DFT results

SevenNet-l3i5+D3(BJ) (machine-learned potential) gives Sn3S2Se4 [P3m1] (+1% uniaxial strain along [0001]) a volume of 25.2 Å³ per atom.
HLE16 gives NaH2I [#59] a calculated smallest direct gap of 5.859 eV.
DFT-r2SCAN predicts that Pt3Rh [#187] (remark: doubtful) has a resistivity from phonons at 300 K (in the basal plane) of 19.90 μΩ cm.
PET-OMat-S (machine-learned potential) predicts that Mg4SnSe2Te3 [#160] (+1% isotropic strain within the (0001) plane) (remark: without LO-TO splitting) has a top optical phonon of 273 cm⁻¹.
DFT-PBEsol predicts that Pb2Ge3C [#8] (constrained to the Sn2Ge3C lattice) has a lowest optical phonon at the zone centre (negative if imaginary) of 25.17 cm⁻¹.
PET-OMat-S (machine-learned potential) predicts that TiSn3S6Se2 [#12] has a bulk modulus of 38 GPa.
DFT (LDA) gives spinel MgV2O4 (+1.6% [001] uniaxial strain) (remark: not the ground state) a net moment of 0.47 μB per atom.
DFT-PBEsol predicts that Ba3CaSe4 [#65] has a lowest optical phonon at the zone centre (negative if imaginary) of 53.58 cm⁻¹, a mean lattice thermal conductivity at 300 K of 3.074 W/(m K), a mean lattice thermal conductivity at 300 K with a single isotope of each element of 3.102 W/(m K), a mean electronic relative permittivity of 5.649 and a long-wavelength refractive index (mean over directions) of 2.377.
DFT-r2SCAN gives Hg2Zn3SSe4 [#160] (+2.4% isotropic strain within the (11-20) plane) a strain normal to the (11-20) plane of -1.994 %.
DFT-HSE06 gives Y2PdAg [#225] a density of states within about 0.2 eV of the Fermi level of 0.598 states/eV per atom and a mean Fermi velocity of 6.520 10⁵ m/s.
mTASK gives Li2TlAs [#225] a mean electron mass of 0.15 electron masses.
DFT-PBEsol gives Zn4SnSb [P4/mmm] a bulk modulus of 59 GPa.